DFT results

Al4P3Sb (space group #8) ([010]–[001] shear strain: +1.2%) was studied in LAK, where its energy relative to the unstrained cell equals 0.549 meV/atom and its shear stress equals 0.634 GPa.